Simulation summary

We ran r2SCAN-D4/SMD//B3LYP-D4 on Si-Cl bond cleavage in Si(SiH3)3-Cl (cluster model of halogen-etched Si) by aqueous HF2⁻ (no extra explicit H2O, [etchant] = 1 M, associative mechanism) (remark: this method missed its lab check; no saddle was found, so a constrained structure stands in for it; with so few waters the separated reactants lie too high, so the etchant seems too reactive) and found that its Gibbs energy of the second transition state relative to the separated reactants (Si-Cl breaks, 25 °C) is -13.6 kJ/mol.
When the aqueous cleavage of the Si-O bond of Si(CH3)2-O in the ring Si(CH3)2O(SiH2O)3 (a cluster model of a low-k organosilicate) by HF2⁻ (3 further explicit waters, etchant at 1 mol/L, associative path) is calculated with LC-ωPBE-D3(BJ)/SMD//B3LYP-D4 (remark: this method missed its lab check; in ωB97M-V/SMD it lies below a neighboring minimum, so is no barrier from that side), the Gibbs energy of the second transition state relative to the separated reactants (Si-O breaks and H transfer, 25 °C) is 74.9 kJ/mol.
We ran DLPNO-CCSD(T)/CBS//B3LYP-D4 plus ωB97M-V/SMD solvation on the aqueous SiH3-Br + HF2⁻ reaction (Si-Br bond broken) (associative pathway, 3 additional explicit waters, etchant concentration 1 mol/L) (remark: this method missed its lab check; no saddle was found, so a constrained structure stands in for it) and found that its Gibbs energy of the second transition state relative to the separated reactants (Si-Br breaks, 25 °C) is -21.9 kJ/mol.
We ran DLPNO-CCSD(T)/CBS//B3LYP-D4 plus ωB97M-V/SMD solvation on the HO2⁻-mediated cleavage of the Si-N bond of the silicon nitride cluster model Si(OH)F2-NHSiH3 in water, the O-O bond of HO2⁻ staying intact (associative pathway, 3 additional explicit waters, etchant concentration 1 mol/L) (remark: this method missed its lab check; in ωB97M-V/SMD it lies below a neighboring minimum, so is no barrier from that side) and found that its Gibbs energy of the second transition state relative to the separated reactants (H transfer, 25 °C) is 0.4 kJ/mol and its Gibbs energy of the fourth transition state relative to the separated reactants (Si-N breaks, 25 °C) is 5.6 kJ/mol.
We ran LC-ωPBE-D3(BJ)/SMD//B3LYP-D4 on the aqueous cleavage of the Si-O bond of Si(OH)2-O in the ring Si(OH)2O(SiH2O)3 (a cluster model of SiO2) by two HF (3 further explicit waters, etchant at 1 mol/L, its parts already together, associative path) (remark: this method missed its lab check; in ωB97M-V/SMD it lies below a neighboring minimum, so is no barrier from that side) and found that its Gibbs energy of the second transition state relative to the separated reactants (H transfer, 25 °C) is 30.6 kJ/mol.
We ran ωB97M-V/SMD//B3LYP-D4 on the aqueous cleavage of the Ge-O bond of Ge(GeH3)(OH)2-OGeH3 (a cluster model of germanium's native oxide) by H3PO4 (3 further explicit waters, etchant at 1 mol/L, associative path) (remark: this method missed its lab check; no saddle was found, so a constrained structure stands in for it) and found that its Gibbs energy of the second transition state relative to the separated reactants (Ge-O breaks, 25 °C) is 27.3 kJ/mol.
When the aqueous oxidation of the Cd-S bond of Cd(OH)(H2O)2-SH (a cluster model of CdS) by H2O2 (3 further explicit waters, etchant at 1 mol/L, multistep oxidation) is calculated with ωB97M-V/C-PCM//B3LYP-D4 (remark: this method missed its lab check; probably too high, as this functional overestimates saddles with a long O-O bond; includes the metal's uptake of water; the metal may hold too few waters), the Gibbs energy of the second transition state relative to the separated reactants (S-O forms, Cd-S breaks, O-O breaks and H transfer, 25 °C) is 112.0 kJ/mol.
When the aqueous cleavage of the Si-Ge bond of SiH(GeH3)2-GeH3 (a cluster model of SiGe) by HF2⁻ with NH4⁺ (3 further explicit waters, etchant at 1 mol/L, its parts already together, associative path) is calculated with ωB97M-V/C-PCM//B3LYP-D4 (remark: this method missed its lab check; no saddle was found, so a constrained structure stands in for it; in ωB97M-V/SMD it lies below a neighboring minimum, so is no barrier from that side), the Gibbs energy of the second transition state relative to the separated reactants (Si-Ge breaks and H transfer, 25 °C) is 99.4 kJ/mol.
We ran ωB97M-V/C-PCM//B3LYP-D4 on Si–N bond scission in aqueous Si(OH)3-N(CH3)SiH3, a molecular model of SiCN, by H2O with the aid of H3PO4 (associative pathway, 3 additional explicit waters, etchant concentration 1 mol/L) (remark: this method missed its lab check; in ωB97M-V/SMD it lies below a neighboring minimum, so is no barrier from that side) and found that its Gibbs energy of the second transition state relative to the separated reactants (H transfer, 25 °C) is 11.6 kJ/mol and its Gibbs energy of the third transition state relative to the separated reactants (Si-N breaks, 25 °C) is 14.6 kJ/mol.
When the reaction of F⁻ with the SiH2(SiH3)–Br cluster model of halogen-etched Si that breaks the Si–Br bond in water (associative pathway, 3 additional explicit waters, etchant concentration 1 mol/L) is calculated with DLPNO-CCSD(T)/CBS//B3LYP-D4 plus ωB97M-V/SMD solvation (remark: this method missed its lab check; no saddle was found, so a constrained structure stands in for it), the Gibbs energy of the second transition state relative to the separated reactants (Si-Br breaks, 25 °C) is -29.2 kJ/mol.
When the aqueous cleavage of the Si-As bond of SiH2(OH)-AsH2 (a cluster model of arsenic-doped silicon) by OH⁻ with N(CH3)4⁺ (3 further explicit waters, etchant at 1 mol/L, its parts already together, associative path) is calculated with LC-ωPBE-D3(BJ)/SMD//B3LYP-D4 (remark: this method missed its lab check; in ωB97M-V/SMD it lies below a neighboring minimum, so is no barrier from that side), the Gibbs energy of the second transition state relative to the separated reactants (Si-As breaks, 25 °C) is -5.2 kJ/mol.
We ran LC-ωPBE-D3(BJ)/SMD//B3LYP-D4 on the aqueous acid etch step on an oxidized Ge nitride surface (cluster GeF3-NH2, Ge-N bond hydrolyzed with H3O⁺) (associative pathway, 3 additional explicit waters, etchant concentration 1 mol/L) (remark: this method missed its lab check; in ωB97M-V/SMD it lies below a neighboring minimum, so is no barrier from that side) and found that its Gibbs energy of the second transition state relative to the separated reactants (H transfer, 25 °C) is 8.2 kJ/mol.
When the aqueous cleavage of the Si-Si bond of Si(OH)3-Si(SiH3)3 (a cluster model of silicon) by F⁻ (3 further explicit waters, etchant at 1 mol/L, associative path) is calculated with PBE0-D3(BJ)/SMD//B3LYP-D4 (remark: this method missed its lab check; the vibrations don't confirm a saddle), the Gibbs energy of the second transition state relative to the separated reactants (Si-Si breaks, 25 °C) is 30.0 kJ/mol.
We ran r2SCAN-D4/SMD//B3LYP-D4 on W–O bond cleavage in WO2(OH)-OWO2OH (a cluster model of WO3) by HF together with H3O⁺ in aqueous solution (via initial addition of the incoming ligand to the metal, 1 M etchant as a preformed complex, 3 added explicit waters) (remark: this method missed its lab check; no saddle was found, so a constrained structure stands in for it; includes the metal's uptake of water; the metal may hold too few waters; forms with a further bridge, which can be much lower, were left out) and found that its Gibbs energy of the second transition state relative to the separated reactants (W-O breaks, 25 °C) is -5.2 kJ/mol.
When the aqueous cleavage of the Ge-Ge bond of Ge(OGeH3)3-GeH3 (a cluster model of germanium under its native oxide) by F⁻ (associative pathway, 3 additional explicit waters, etchant concentration 1 mol/L) is calculated with ωB97M-V/C-PCM//B3LYP-D4 (remark: this method missed its lab check; no saddle was found, so a constrained structure stands in for it), the Gibbs energy of the second transition state relative to the separated reactants (Ge-Ge breaks, 25 °C) is 129.6 kJ/mol.
We ran ωB97M-V/SMD//B3LYP-D4 on the NH2O⁻-induced splitting of the Si–N bond of the water-solvated silicon nitride cluster SiF3-NHSiH3 (associative pathway, 3 additional explicit waters, etchant concentration 1 mol/L) (remark: this method missed its lab check) and found that its Gibbs energy of the second transition state relative to the separated reactants (Si-O forms, 25 °C) is -20.1 kJ/mol.
We ran LC-ωPBE-D3(BJ)/SMD//B3LYP-D4 on V–O bond cleavage in VO(OH)2-OVO(OH)2 (a cluster model of V2O5) by F⁻ in aqueous solution (pathway with the entering group first bound to the metal, at 1 M etchant with 3 more explicit waters) (remark: this method missed its lab check; the vibrations don't confirm a saddle; includes the metal's uptake of water; the metal may hold too few waters; forms with a further bridge, which can be much lower, were left out) and found that its Gibbs energy of the second transition state relative to the separated reactants (V-O breaks, 25 °C) is 23.5 kJ/mol.
When Si-O bond rupture in the Si(CF3)(OH)2-OSiH3 model cluster by water in aqueous solution, representing a low-k film or a silane monolayer (microsolvated by 3 additional waters, in pure water, associative channel) is calculated with PBE0-D3(BJ)/SMD//B3LYP-D4 (remark: this method missed its lab check; in ωB97M-V/SMD it lies below a neighboring minimum, so is no barrier from that side), the Gibbs energy of the second transition state relative to the separated reactants (H transfer, 25 °C) is 33.8 kJ/mol and the Gibbs energy of the third transition state relative to the separated reactants (H transfer, 25 °C) is 36.7 kJ/mol.
We ran ωB97M-V/SMD//B3LYP-D4 on the aqueous cleavage of the Hf-N bond of Hf(NH2)3-NHHf(NH2)3 (a cluster model of a nitrogen-rich nitride of Hf) by HF2⁻ (3 further explicit waters, etchant at 1 mol/L, a path on which the metal first binds the new group) (remark: this method missed its lab check; includes the metal's uptake of water; the metal may hold too few waters; forms with a further bridge, which can be much lower, were left out) and found that its Gibbs energy of the second transition state relative to the separated reactants (H transfer, 25 °C) is -381.1 kJ/mol and its Gibbs energy of the third transition state relative to the separated reactants (Hf-F forms, 25 °C) is -361.8 kJ/mol.
When aqueous-phase Si–H bond breaking induced by F⁻ in the Si(SiH3)3–H cluster representing Si (no extra explicit H2O, [etchant] = 1 M, associative mechanism) is calculated with DLPNO-CCSD(T)/CBS//B3LYP-D4 plus ωB97M-V/SMD solvation (remark: this method missed its lab check; no saddle was found, so a constrained structure stands in for it; in ωB97M-V/SMD it lies below a neighboring minimum, so is no barrier from that side; with so few waters the separated reactants lie too high, so the etchant seems too reactive), the Gibbs energy of the second transition state relative to the separated reactants (Si-H breaks, 25 °C) is 69.5 kJ/mol.